DFT results

Crystal; Space group; Method; Mean atomic volume [Å^3/atom]
Cd2Cu3Ni3; Pmmm; r2SCAN+rVV10; 13